Formula  Symmetry  Method  Result  observed
SnNbS$_4$  P-3m1, no. 164  PBE+D3(BJ)  mean atomic volume 20.4 Å^3/atom  -
zinc-blende aluminium phosphide  F-43m, no. 216  PBE+D3(BJ)  bulk modulus 87 GPa  bulk modulus = 95 GPa